First-principles data

With r²SCAN, we obtain for K2ZrF6 (space group C2/c) a magnetic moment per atom of 0.00 μB/atom.